Task: estimate the DFT-HSE06 result for interstitial O in monoclinic ZrO2 (P21/c) (charge +1, spin 1/2, about C1 symmetry, nucleus: Zr with 8 O at 2.10 to 2.30 Å, 2.19 Å from the atom with the most spin) (remark: this charge is never the stable one; the isotropic part lacks core polarization).
Answer: axial hyperfine parameter b of ⁹¹Zr (defined by A∥ = a + 2b) -0.28 MHz